Calculated properties

crystal	case	method	remark	result
a free-standing (110) film of 3 cation layers cut from rutile (P42/mnm) GeO2	bare	HSE06 on r2SCAN+rVV10 geometries	this method missed its lab check; the k-mesh can miss a band edge	ionisation energy (from the bulk band edge, mean of both faces) 9.42 eV
free-standing (110) slab of polar orthorhombic (Pca21) HfO₂ with 8 cation layers	polar axis along c, each face with 1 × (2 N substituted for 3 O) per 36 Å² surface cell	HSE06 on r2SCAN+rVV10 geometries	this method missed its lab check; the k-mesh can miss a band edge	ionisation energy (from the bulk band edge, mean of both faces) 6.75 eV
freestanding Hf₀.₅Zr₀.₅O₂ membrane with (001) faces and 6 cation layers, derived from the monoclinic P21/c polymorph	layered Hf/Zr ordering, 2 adsorbed H₂O per face, 27 Å² surface cell	HSE06 on r2SCAN+rVV10 geometries	this method missed its lab check; sensitive to the arrangement of H; the k-mesh can miss a band edge	ionisation energy (from the bulk band edge, face with the higher vacuum level) 7.16 eV; ionisation energy (from the bulk band edge, face with the lower vacuum level) 6.91 eV
unsupported (100) slab of rutile SnO₂ (space group P42/mnm) containing 6 cation layers	in-plane lattice: relaxed, reference area: as cut, surfaces: bare	one-shot HSE06 on r2SCAN+rVV10 orbitals and geometries	this method missed its lab check; the k-mesh can miss a band edge	ionisation energy (from the bulk band edge, mean of both faces) 9.35 eV
free-standing slab model of the anatase (I41/amd) TiO₂ (001) surface containing 6 cation layers	ε∥ = -2% (biaxial), no surface passivation	r2SCAN+rVV10	the same calculation in HSE06 missed its lab check; the k-mesh can miss a band edge	ionisation energy (from the bulk band edge, mean of both faces) 7.45 eV
freestanding ZrO₂ membrane with (111) faces and 5 cation layers, derived from the monoclinic P21/c polymorph	surface substitution 3 O → 2 N, coverage 1 per 49 Å² on each side	one-shot HSE06 on r2SCAN+rVV10 orbitals and geometries	this method missed its lab check; the k-mesh can miss a band edge	ionisation energy (from the bulk band edge, mean of both faces) 7.32 eV
4-cation-layer α-Al₂O₃(112̄0) slab (corundum, R3̄c) in vacuum	indexing cell: 4.8 × 4.8 × 13.0 Å, adsorbates: none	r2SCAN+rVV10	not checked against measurements; the k-mesh can miss a band edge	ionisation energy (mean of both faces) 7.25 eV; electron affinity (mean of both faces) 3.29 eV; calculated band gap (counting any surface states) 3.96 eV
freestanding (100)-oriented film of rocksalt MgO (Fm-3m, 5 cation layers thick)	adsorbate-free	HSE06 on r2SCAN+rVV10 geometries	not checked against measurements; the k-mesh can miss a band edge	ionisation energy (mean of both faces) 6.10 eV; electron affinity (mean of both faces) 1.10 eV; calculated band gap (counting any surface states) 4.99 eV
vacuum-separated ZrO₂ (101) slab containing 6 cation planes and constructed from the tetragonal structure (space group P42/nmc)	indexed with a = 3.6 Å, b = 3.6 Å, c = 5.2 Å, no adsorbates, Gd-doped in the second cation layer, 2 Gd on Zr sites and 1 O vacancy per 45 Å² cell	r2SCAN+rVV10	not checked against measurements; the k-mesh can miss a band edge; 4f levels left out	ionisation energy (face near the dopants) 6.07 eV; ionisation energy (far face) 7.14 eV; electron affinity (face near the dopants) 2.00 eV; electron affinity (far face) 3.07 eV; calculated band gap (counting any surface states) 4.07 eV